First-principles data

Q: What does r²SCAN give for interstitial C near the interface of SiO2 with the polar 4H-SiC faces, (0001) and (000-1) (1.0 Å into the amorphous SiO2 from interface 1, the Si face, (0001), of 4H-SiC against SiO2, bonded to 1 H + 1 O + 1 Si at charge +2, bonded to 1 O + 3 Si at charge -2) (remark: one site in one model; one charge is only metastable; includes a wider rearrangement of the stack; the same calculation in HSE06 missed its lab check)?
A: The (-1/-2) charge transition level above the VBM of 4H-SiC is 3.26 eV.